Simulation summary

## Ba2AgO2F (space group R-3m)
r2SCAN+rVV10 results
E_form: -2.54 eV/atom

## rhombohedral Cd2Fe3Si (space group R-3m), +1.6% biaxial strain parallel to (0001)
WC results
density of states N(E) averaged over approximately E_F ± 0.2 eV: 0.842 states/eV per atom
spin polarization near the Fermi level: -57.83 %
maximum local spin moment: 2.167 Bohr magnetons